DFT results

Cu3 Ga1 In2 Se6 in #5 / DFT-HSE06 / theoretical least direct gap 0.95 eV